First-principles data

DFT (PBEsol) gives Cs_Ba in orthorhombic Ba2Au4Sn3Sb (C222) (1 out of 6) a mean density of states in a window of roughly ±0.4 eV centred on EF of 0.475 states/eV per atom.